Within GGA-PBEsol, BaY2NiO5 (100) (Immm) (5.6 Å thin film) (remark: not the ground state; doubtful: two programs disagree under PBEsol) is found to have a highest spin moment of any atom of 1.510 μB.